Q: What does CHGNet 0.3.0 (machine-learned potential) give for Zr<sub>3</sub>ZnN (Cmcm, No. 63)?
A: The average volume per atom is 17.6 Å³ per atom.

Q: What does rVV10 give for a nanosheet of TiSbSe<sub>4</sub> (C2/m, No. 12) (1-layer-thick film)?
A: The E<sub>vac</sub> − E<sub>F</sub> is 5.75 eV.

Task: estimate the HSE06 result for Si incorporated on the S sublattice in GeS<sub>2</sub> (I-42d, No. 122) (1 of 20 replaced).
Answer: cell parameter a 5.653 angstrom, length of lattice vector c 9.162 angstrom, average distance from the impurity site to the 2 nearest atoms 2.480 angstrom and change in average atomic volume -1.290 %

Task: estimate the OFR2 result for Ta<sub>2</sub>W<sub>4</sub>PS<sub>9</sub>Se<sub>2</sub> (P1, No. 1) (pair in the close arrangement) (remark: doubtful: it includes the strain energy of another functional's geometry).
Answer: energy change ΔE on forming the pair from isolated defects -0.743 eV